DFT results

| crystal | symmetry | system | theory | remark | average electron effective mass [mₑ] |
|---|---|---|---|---|---|
| Mg2ZrTiO6 | R3 | +1.2% biaxial strain in the (11-20) plane | r²SCAN | doubtful | 4.13 |
| orthorhombic C2N2S | Pbca | biaxially strained by +3% in the (100) plane | HSE06+D3(BJ) | - | 1.67 |
| cubic SiH4 (silane) | I-43m | -2.4% biaxial strain parallel to (111), zero out-of-plane strain | rVV10 | doubtful | 0.80 |
| Be3Zn3S4Te2 | P3m1 | - | GGA-PBEsol | - | 0.22 |
| Na2InAlS4 | I-4 | - | HSE | - | 0.32 |
| KSbF6 | R-3 | - | HSE | - | 0.78 |
| orthorhombic Li2O (lithium oxide) | Pnma | under an applied pressure of 12 GPa | r²SCAN | - | 0.99 |
| Mg10N4SeS3 | P1 | - | TM | - | 0.23 |